Calculated properties

At the DFT-r2SCAN level, Ca2MgV2O8·2H2O [P-1] shows a hole mass (at 13° from [10−1]) of 2.0 m_e, a hole mass (at 12° from [1−11]) of 5.3 m_e and a hole mass (at 14° from the normal to the ac plane) of 6.6 m_e.
At the r2SCAN+rVV10 level, AuCsPSe2S [C2/m] shows a hole mass (along b) of 0.55 m_e, a hole mass (along [10−1]) of 1.4 m_e and a hole mass (at 25° from [101]) of 5.4 m_e.
According to DFT-r2SCAN, CrZn3N4 [Pmn2_1] has a hole mass (along b) of 0.83 m_e, a hole mass (along a) of 1.1 m_e and a hole mass (along c) of 1.7 m_e.
According to r2SCAN+rVV10, TaRbFr2Te4 [I-42m] has a hole mass (in the ab plane) of 1.2 m_e and a hole mass (along c) of 1.5 m_e.